First-principles data

compound	system	theory	remark	core-level Zn 2p binding-energy shift (relative to its element's mean in the defect-free film) [eV]
amorphous In-Zn-O with In:Zn = 1:3	Zn atom (with a share of the trapped electrons; neighbours O at 1.97, 2.04 and 2.36 Å; nearest metal Zn at 2.51 Å; 1.59 Å from the defect) at an O vacancy with one H 2.2 Å away (charge -1; as H on metal; the missing O was bonded to 1 In and 3 Zn; the metals nearest to the vacant site are Zn at 1.6 Å, In at 1.9 Å, Zn at 2.1 Å, Zn at 2.2 Å and Zn at 3.2 Å)	LAK ΔSCF on r2SCAN geometries	not checked against measurements; a learned potential made the glass; the structure isn't a minimum in HSE06; it may ionize in a larger cell; metals trap two of the electrons, and in HSE06 such forms are almost never as stable as charge +1; without the cell's charged background, about 0.2 eV higher per unit of positive charge	0.19
amorphous Ga-Zn-O with Ga:Zn = 1:5	Zn atom (neighbours O at 1.87, 2.00 and 2.31 Å; H at 1.54 Å; nearest metal Ga at 2.82 Å; 1.54 Å from the defect) at interstitial H (charge -1; as H on metal; nearest metals Zn at 1.5 Å, Zn at 2.0 Å, Zn at 2.7 Å, Zn at 2.8 Å and Zn at 3.0 Å)	LAK ΔSCF on r2SCAN geometries	not checked against measurements; a learned potential made the glass; usually not the lowest form at this charge; without the cell's charged background, about 0.2 eV higher per unit of positive charge	0.23
amorphous In-Ga-Zn oxide (In:Ga:Zn = 1:4:1)	Zn atom (neighbours O at 1.90, 1.94, 1.96 and 2.00 Å; nearest metal Ga at 2.88 Å), defect-free, quenched sample 6	r2SCAN ΔSCF	not checked against measurements; a learned potential made the glass	-0.08